Calculated properties

Cl6 Mg1 Tc1 (#12)
functional: r²SCAN+rVV10 shifted to the HSE06 gap
refractive index n along [010] at λ = 589 nm: 2.06
index of refraction at 54° to the a-axis for a wavelength of 589 nm: 2.15
refractive index (589 nm, 35° from c): 2.24

Cu1 In1 Sr2 (#38)
functional: r²SCAN
real part of the dielectric function at 633 nm: -5.5
imaginary relative permittivity (2nk) at 633 nm: 7.0

Ba1 Li1 Pu1 S3 (#11)
functional: r²SCAN+rVV10
mh* (∥ b): 0.39 m_e
a-axis hole mass mh,a: 1.4 m_e
out-of-plane hole effective mass (⊥ ab): 21 m_e

K3 Na1 O8 Tc2 (#12)
functional: r²SCAN
splitting between the top valence band and the next same-spin band: 0.05 eV